With HISS, we obtain for Pt6 Ti1 Y1 [P4/mmm, No. 123] a calculated E_gap of 0.0 eV. Calculations on Mg3Sn2S3Te2 [R3m] with HSE06 yield a calculated E_gap of 0.7 eV.